Simulation summary

Formula  Space group  System  Functional  Remark  Result
gas-phase reaction TiCl3(NCO) → TiCl3 + NCO  -  -  ωB97M(2)//PBE0-D3(BJ)  not checked against measurements  ΔH_diss(298 K) of the bond 394.2 kJ mol⁻¹
bixbyite In2O3  Ia-3  N on O's site, charge +2, C1 symmetry, atom: the defect's N, with 1 O and 3 In as neighbours  r²SCAN  -  Einstein frequency along the stiffest axis (all other atoms fixed) 718 1/cm; single-atom vibrational frequency along the axis of intermediate stiffness with all other atoms frozen 402 1/cm; single-atom vibrational frequency in the softest direction with all other atoms frozen 395 1/cm
gas-phase oxidative addition of HCl to Mo(CO)5 to form MoHCl(CO)5  -  -  r2SCAN-D4//ωB97X-D3(BJ)  the same calculation in ωB97M-V missed its lab check on activation energies; part of the path wasn't followed, so the barrier may be higher  activation enthalpy ΔH‡ at 298 K for the singlet pathway from isolated reactants -12.5 kJ mol⁻¹
α-Al2O3  R-3c  -  r²SCAN  -  on-site force constant of Al along the softest direction 20.3 eV/Å²; Al self-force constant in the principal direction of intermediate stiffness 23.0 eV/Å²; on-site force constant of Al along the stiffest direction 23.0 eV/Å²
reaction SnCl2(cr) = SnCl2(g)  -  chain structure, space group Pnma, 4 formula units per primitive cell  PBE0-D4//rev-vdW-DF2  the same calculation in rev-vdW-DF2 missed its lab check on differences between like compounds  magnitude of the static lattice energy (vibrations neglected) 141.0 kJ mol⁻¹; ΔH_subl at T = 298 K 136.3 kJ mol⁻¹; D4 dispersion contribution to the static sublimation energy 68.4 kJ mol⁻¹
gas-phase reaction Sr(MeCp)2 → Sr(MeCp) + MeCp  -  -  CCSD(T)//PBE0-D3(BJ)  not checked against measurements  ΔH_diss(298 K) of the bond 366.3 kJ mol⁻¹
the gas-phase ligand exchange MoOCl4 + BH3 → MoH(O)Cl3 + BH2Cl  -  -  ωB97X-D3(BJ)  -  S(products) − S(reactants) at 298 K and 1 bar 31.7 J/(mol K); ΔZPE of reaction 4.4 kJ mol⁻¹
wurtzite AlN alloyed with Ga and La at 8.33% and 8.33% of the cation sites, respectively  -  stress-free, one quasi-random Al40Ga4La4N48 cell  DFT-LDA  the same calculation in r2SCAN+rVV10 missed its lab check  ε∞,⊥ 5.18; ion-clamped dielectric constant parallel to c 5.28